First-principles data

PbI₂, two-dimensional crystal, -1% in-plane biaxial strain
functional: TPSS
strain energy per atom: 0.689 meV atom⁻¹
average in-plane stress (tensile positive): -0.173 N/m